Calculated properties

crystal & symmetry & system & functional & remark & result \\
\hline
gaseous Si(O)HBr & - & name: bromohydridooxosilicon & binary-encounter-Bethe (BEB) theory on G0W0 levels//ωB97X-D3(BJ) & not checked against measurements & 12 eV total electron ionisation (EI) cross-section 0.0889 Å²; 15 eV total electron ionisation (EI) cross-section 1.18 Å²; 20 eV total electron ionisation (EI) cross-section 3.30 Å²; 30 eV total electron ionisation (EI) cross-section 6.16 Å²; 50 eV total electron ionisation (EI) cross-section 8.41 Å²; 70 eV total electron ionisation (EI) cross-section 8.82 Å² \\
bare Si(001)-2×1 & - & band of the twist of SiH2 bonded to C and Si (mixed with the rock of CH3 bonded to Si; one mode per cell) at the reacting site after the step SiH3CH3(g) → SiH2CH3* + H* (at the two atoms of one dimer (bare Si and bare Si)), cell area 2.4 nm² & rev-vdW-DF2 & not checked against measurements; the product may have lower forms & per-cell infrared absorption intensity for light polarized normal to the surface 0.0 km/mol \\
alpha-AlF₃ & - & Br substitutional on F & G0W0 from r2SCAN + r2SCAN relaxation energies & an unsure finite-size correction; the host's gap may be too narrow; not converged with the cell's size; not checked against measurements & trap level E_t − E_v (2+/+) 3.49 eV \\
amorphous phase of In-Ga-Zn-O with 5:1:6 cation stoichiometry & - & In atom (bonded to 6 O; 3.99 Å from the defect) at an O vacancy with one H 3.3 Å away (charge -1; as H on metal; the missing O was bonded to 2 In and 2 Zn; the metals nearest to the vacant site are In at 1.6 Å, Zn at 1.8 Å, Zn at 2.0 Å, Zn at 2.3 Å and Zn at 3.6 Å) & r²SCAN & such values missed their lab check, which had only other elements; a learned potential made the glass; it may ionize in a larger cell; metals trap two of the electrons, and in HSE06 such forms are almost never as stable as charge +1 & ¹¹⁵In nuclear quadrupole coupling constant (C_Q) 224 MHz; EFG tensor asymmetry 0.80 \\
β-Si3N4(0001) with 6.0 F and 6.0 NH per nm² & - & C atom (bonded to H, O and 2 C) of intact adsorbed AlMe2(OiPr), coverage 0.67 per nm² & r2SCAN+rVV10 & at best metastable, as a reacted form is lower & interatomic distance between bonded C and H atoms 1.10 Å; interatomic distance between bonded C and O atoms 1.42 Å; C–C bond length 1.52 Å; vertical position with respect to the top non-H surface atom prior to adsorption 2.3 Å \\
bare monoclinic WO3(001) & - & band of the symmetric Mo-O stretch of O bonded to Mo and W (one mode per cell) at the reacting site after the step MoO2Cl2 → MoO2Cl* + Cl*, 1.1 nm² cell & r2SCAN+rVV10 & the product may have lower forms & mean length of the bonds involved in the stretch 1.739 Å; interatomic force constant along the bond axis, from the Cartesian Hessian 38.2 eV/Å² \\
ligand swap between SiH[N(CH₃)₂]3 and SiH₂Cl₂ in the gas phase, forming SiHCl[N(CH₃)₂]2 + SiH₂ClN(CH₃)₂ & - & - & ωB97M-V//ωB97X-D3(BJ) & - & Eckart transmission coefficient for the highest-energy transition state at 100 °C 1; Eckart transmission coefficient for the highest-energy transition state at 200 °C 1; Eckart transmission coefficient for the highest-energy transition state at 300 °C 1; Eckart transmission coefficient for the highest-energy transition state at 400 °C 1 \\
rutile SnO₂ & P4₂/mnm, #136 & Cr substitutional on Sn, total magnetic moment 1 μB for q = +1 and 2 μB for q = 0 & DD-r2SCAN & the spin is unsure & trap level E_t − E_v (+/0) 0.58 eV; donor ionization energy (+/0) 3.40 eV \\
clean (0001) surface of cobalt & - & surface Co atom (bonded to 9 Co, and to O of the adsorbate; 0.1 Å above the adsorbate-free surface's top heavy atom; one of 3 alike) beside the adsorbed product of the step MoO2Cl2 → MoO2Cl* + Cl*, at a coverage of 1.19/nm² & r2SCAN+rVV10 & the product may have lower forms & smallest bond length d(Co–Co) 2.45 Å; d_max(Co–Co) 2.51 Å; surface–adsorbate Co–O bond length 2.10 Å \\
ZrSi2 & Cmcm & Y on Si's site, the lowest of the inequivalent sites & r²SCAN & not checked against measurements & heat of solution of yttrium (references: bulk Y and bulk Si) 1.96 eV \\
amorphous gallium zinc oxide with an atomic Ga:Zn ratio of 1:2 & - & O atom (bonded to 1 Ga and 3 Zn at 1.87 to 2.11 Å), pristine, quenched model 6 & r2SCAN with semicore states & such values missed their lab check; a learned potential made the glass & C_Q(¹⁷O) 2.82 MHz \\
H loss from SiH₂Cl₂* to give SiHCl₂* and H* on the Si-terminated (101̄2) facet of NbSi₂ already carrying 5.2 I adatoms per nm² & - & surface cell area 1.53 nm² & r2SCAN+rVV10//rev-vdW-DF2 & the same calculation in rev-vdW-DF2 missed its lab check on clean surfaces' barriers; the surface itself rearranges; the layer rearranges into a higher form than its reference, and a lower one may exist; the barrier may be far too high, as the top wasn't joined to the reactant; no saddle, as the path falls straight to the products & barrier along the proposed path, relative to the adsorbed reactant 0.41 eV \\